{"compound": "monoclinic AlGaS₂Se", "space_group": "Cc", "method": "r²SCAN+D3(BJ)", "remark": "doubtful: it includes the strain energy of another functional's geometry", "energy of mixing from Ga2S2Se and Al2S2Se in the I41md structure [meV/atom]": 1.878}
{"compound": "monoclinic AlGa₃S₄Se₂", "space_group": "Cm", "method": "r²SCAN-L", "energy of mixing from Ga2S2Se and Al2S2Se in the I41md structure [meV/atom]": 1.144}